{"formula": "orthorhombic RuB2", "case": "neutral B interstitial (B_i), 24-atom simulation cell", "xc": "DFT (PBEsol)", "average DOS within approximately ±0.4 eV of the Fermi level [states/eV per atom]": 0.276}
{"formula": "β-ThCl4", "case": "(110)-oriented surface, 14.9 Å thick film", "xc": "DFT (PBEsol)", "IP [eV]": 8.16}